First-principles data

compound  symmetry  case  theory  remark  calculated gap between filled and empty levels [eV]
SrCo2Zn3  P6/mmm  neutral Co vacancy, 36-atom cell  r2SCAN  doubtful: the moment doesn't fit the electron count, so bands are partly filled on this k-mesh  0.000